Computed values

* rutile SnO2 (P42/mnm), vacancy of Sn next to interstitial H, charge -2, spin 1/2, about C1 symmetry, nucleus: Sn with 6 O at 1.95 to 2.09 Å, 4.74 Å from the atom with the most spin: DD-PBE0 on HSE06 geometries (remark: the isotropic part lacks core polarization) Fermi contact term of the ¹¹⁹Sn hyperfine interaction 11.8 MHz, anisotropic ¹¹⁹Sn hyperfine coupling constant b (A∥ = a + 2b) -0.93 MHz